First-principles data

When the (100) K2NiF4-type Ba₂ZrO₄ surface (film thickness 4.2 Å) is calculated with r2SCAN meta-GGA, the IP is 3.99 eV. We ran HSE12 on the (001) RhPSe surface (No. 198) (film thickness 11.6 Å) and found that its IP is 5.61 eV. When the (100) AgInS₂ surface (No. 31) (film thickness 10.3 Å) is calculated with HSE06 hybrid DFT, the IP is 6.19 eV. We ran r2SCAN meta-GGA on the (100) MgCdSSe surface (No. 31) (film thickness 10.4 Å) and found that its IP is 6.30 eV. When the (11-20) Cd₂Zn₃Se₅ surface (No. 160) (film thickness 6.1 Å) is calculated with r2SCAN meta-GGA, the IP is 5.92 eV. We ran HISS on the (11-20) surface of RbZnP (P63/mmc) (10.1 Å film) and found that its IP is 4.10 eV. We ran r2SCAN+rVV10 on the (010) Sr₂FeTaO₆ surface (No. 14) (film thickness 11.2 Å) (remark: not the ground state) and found that its IP is 5.25 eV. We ran GGA-PBEsol on the (100) surface of Hg3Zn2Te5 (C2) (20.0 Å film) and found that its IP is 5.21 eV.